With r2SCAN+rVV10, we obtain for a neutral missing niobium atom in AgNbO<sub>7</sub>Se<sub>2</sub> (No. 63) (Nb-rich) an E<sub>form</sub> of 12.5 eV. Calculations on a randomly mixed alloy of Hf<sub>0.75</sub>Zr<sub>0.25</sub>B<sub>2</sub> (No. 191) with DFT-r2SCAN yield a ΔE<sub>mix</sub> of 0.9 meV atom⁻¹, a mixing enthalpy interaction parameter of 0.014 eV per shared site, a calculated density of 9.89 g/cc and a deviation from Vegard's law, (V − V<sub>Vegard</sub>)/V<sub>Vegard</sub> of 0.0 %. With DFT-r2SCAN, we obtain for the (0001) surface of Hf5Ge3 (P63/mcm) (ending in half a plane of Hf over Hf3Ge3) a specific surface energy of 1.9 J m-2. Calculations on a Ge<sub>2</sub>N<sub>2</sub>O(1 0 0) slab (No. 36) (top layer half a plane of O, then Ge, from the bulk band edges) with DFT-r2SCAN yield an EA of 6.5 eV. With r2SCAN with HSE06 band edges, we obtain for a missing boron atom in α-lanthanum metaborate (site 4e at 0 0.78 0.25) (remark: further charges may be stable) a triple donor level (3+/2+) above E<sub>v</sub> of 0.56 eV, a triple donor level (3+/2+) below E<sub>c</sub> of 6.83 eV, a double donor level (2+/+) above E<sub>v</sub> of 0.66 eV, a double donor level (2+/+) below E<sub>c</sub> of 6.74 eV, a triple acceptor level (2-/3-) above E<sub>v</sub> of 3.09 eV and a triple acceptor level (2-/3-) below E<sub>c</sub> of 4.30 eV. Calculations on an Ag<sub>2</sub>F<sub>14</sub>ZnZr<sub>2</sub>(1 0 0) slab (No. 12) (top layer AgF<sub>3</sub>, then Zr) with DFT-r2SCAN yield a specific surface energy of 0.4 J m-2. Calculations on a missing oxygen atom in YScO<sub>3</sub> (yttrium scandate) (No. 73) (site 16f at 0.12 0.11 0.16) with DD-RSH-CAM (remark: further charges may be stable) yield a FWHM at 300 K of the luminescence from hole capture by a centre of charge +1 of 0.67 eV. With DFT-HSE06, we obtain for a native oxygen interstitial in MgO<sub>10</sub>P<sub>2</sub>Ti<sub>2</sub> (No. 14) a double donor level (2+/+) above E<sub>v</sub> of 1.12 eV, a double donor level (2+/+) below E<sub>c</sub> of 3.95 eV, a donor level (+/0) above E<sub>v</sub> of 1.97 eV, a donor ionization energy (+/0) of 3.10 eV, a transition level (0/2-) above E<sub>v</sub> of 3.25 eV and a transition level (0/2-) below E<sub>c</sub> of 1.81 eV. Calculations on a missing silver atom in AgAs<sub>3</sub>K<sub>2</sub>Se<sub>6</sub> (No. 14) with r2SCAN+rVV10 with HSE06 band edges (remark: further charges may be stable) yield a number of unpaired electrons per defect of charge 0 of 1 and a number of unpaired electrons per defect of charge -1 of 0.00. Calculations on C on Si's site next to interstitial F in zinc-blende SiGe (F-43m) (an ordered alloy) with DFT-HSE06 (remark: the host may rearrange around C_Si–F_i(0); C_Si–F_i(-1) can rearrange into a lower defect) yield a metastable acceptor ionization energy (0/-) of 0.51 eV and a metastable acceptor level (0/-) below E<sub>c</sub> of 0.58 eV. With r2SCAN+rVV10 with HSE06 band edges, we obtain for lanthanum at the barium position in Al<sub>2</sub>As<sub>4</sub>Ba<sub>2</sub>Ca (No. 12) (in the growth that favours it most) a formation energy in the +1 charge state with the Fermi level at the valence band maximum of 0.06 eV and a formation energy in the 0 charge state with the Fermi level at the valence band maximum of 0.88 eV. With DFT-HSE06, we obtain for a hydrogen interstitial defect in Bi<sub>3</sub>LaSe<sub>6</sub> (No. 11) a transition level (+/-) above E<sub>v</sub> of 1.15 eV and a transition level (+/-) below E<sub>c</sub> of 0.42 eV. With DFT-r2SCAN, we obtain for a D019 GeMn<sub>3</sub>(10-10) slab (top layer MnGe, then 2 Mn) a tensile surface stress τ averaged over in-plane directions of 0.6 N/m. Calculations on a Cu<sub>2</sub>LiP<sub>2</sub>Yb(10-10) slab (No. 164) (top layer half a plane of LiYb, then CuP) with DFT-r2SCAN yield a workfunction of 2.8 eV. Calculations on a randomly mixed alloy of Zn<sub>0.743</sub>Pb<sub>0.257</sub>Te (No. 216) with r2SCAN+rVV10 (remark: The cell didn't keep the structure that is given, since its atoms moved up to 1.6 Å from their sites and it was strained by 7%, so its values are those of a distorted form) yield a V/N of 31 A^3/atom. With r2SCAN+rVV10, we obtain for an AgHg<sub>2</sub>InS<sub>4</sub>(1 1 0) slab (No. 121) (top layer Hg<sub>2</sub>S<sub>2</sub>, then AgInS<sub>2</sub> and, on the other side, top layer AgInS<sub>2</sub>, then Hg<sub>2</sub>S<sub>2</sub>) an average surface energy of 0.47 J m-2 and a mean tensile surface stress τ (in-plane average) of 0.3 N/m. With DFT-r2SCAN, we obtain for an AgAl<sub>2</sub>GaSc<sub>4</sub>(10-11) slab (No. 166) (top layer half a plane of Ag, then Sc) a shift of the outer Ag atoms toward the vacuum, relative to the slab midplane of -0.20 angstrom. Calculations on Ca<sub>2</sub>Co (No. 12) with r2SCAN+rVV10 yield a net magnetization of 0.0 Bohr magnetons per atom. With DFT-HSE06, we obtain for the (101) surface of Ag5(PO4)Te (P4/nmm) (ending in 2 O over O, from the bulk band edges) an EA of 4.4 eV. With r2SCAN+rVV10, we obtain for a S<sub>2</sub>TbTl(0001) slab (No. 166) (top layer half a plane of Tl, then S) a shift of the outer Tl atoms toward the vacuum, relative to the slab midplane of -0.38 angstrom. Calculations on the (010) surface of Zn3MoN4 (Pmn21) (ending in Zn2N2 over ZnMoN) with DFT-r2SCAN yield a shift of the outer N atoms toward the vacuum, relative to the slab midplane of -0.04 angstrom and a shift of the outer Zn atoms toward the vacuum, relative to the slab midplane of -0.31 angstrom. With DD-RSH-CAM, we obtain for lithium at the strontium position in double perovskite InO<sub>6</sub>Sr<sub>2</sub>Ta (remark: further charges may be stable) a transition level (+/-) above E<sub>v</sub> of 1.87 eV and a transition level (+/-) below E<sub>c</sub> of 5.38 eV. With DFT-r2SCAN, we obtain for an AlCu<sub>2</sub>GaS<sub>4</sub>(1 0 1) slab (No. 82) (top layer S, then Al, S and Ga, from the bulk band edges) an IP of 5.6 eV. Calculations on antisite arsenic on the sulfur sublattice in Na<sub>3</sub>AsS<sub>3</sub> (sodium thioarsenite) (No. 198) with r2SCAN with HSE06 band edges yield a 300 K emission peak width (FWHM) for capture of a CBM electron by the 0 charge state of 0.44 eV. Calculations on an Al<sub>2</sub>La<sub>5</sub>Ru<sub>3</sub>(1 0 0) slab (No. 199) (top layer half a plane of La<sub>2</sub>Ru<sub>2</sub>, then La) with DFT-r2SCAN yield a shift of the outer La atoms toward the vacuum, relative to the slab midplane of -0.27 angstrom and a shift of the outer Ru atoms toward the vacuum, relative to the slab midplane of -0.59 angstrom. Calculations on a HfMgO<sub>6</sub>Y<sub>2</sub>(1 1 1) slab (No. 14) (top layer O, then 2 O, O and O, from the bulk band edges) with DFT-r2SCAN yield an EA of 1.7 eV. With r2SCAN with HSE06 band edges, we obtain for europium at the indium position in CuInMg<sub>2</sub>S<sub>4</sub> (No. 121) an acceptor ionization energy (0/-) of 1.58 eV and an acceptor level (0/-) below E<sub>c</sub> of 0.82 eV. With DFT-HSE06, we obtain for chromium at the lithium position in Br<sub>6</sub>CaLiY (No. 163) a double donor level (2+/+) above E<sub>v</sub> of 1.15 eV, a double donor level (2+/+) below E<sub>c</sub> of 4.07 eV, a donor level (+/0) above E<sub>v</sub> of 3.28 eV and a donor ionization energy (+/0) of 1.93 eV. Calculations on a spinel CdDy<sub>2</sub>S<sub>4</sub>(1 0 0) slab (top layer half a plane of Cd, then Dy<sub>2</sub>S<sub>4</sub>, from the bulk band edges) with r2SCAN+rVV10 (remark: 4f levels left out) yield an IP of 6.1 eV. Calculations on a CaSi<sub>2</sub>Zn<sub>2</sub>(1 0 3) slab (No. 139) (top layer Zn, then Si) with DFT-r2SCAN yield a workfunction of 4.1 eV. With r2SCAN+U, we obtain for a MnO<sub>6</sub>Se<sub>2</sub>Sr(0 1 0) slab (No. 14) (top layer O, then half a plane of Se, O and SrO) a filled surface-state level above E<sub>v</sub> of 0.65 eV and a tensile surface stress τ averaged over in-plane directions of -0.3 N/m. Calculations on As<sub>3</sub>SbSe<sub>6</sub> (No. 11) with r2SCAN+rVV10 yield an enthalpy of formation of -0.1 eV per atom.